WC run on Ga3AlP2As2 (Fmm2, No. 42) finished: formation enthalpy = -0.38 eV per atom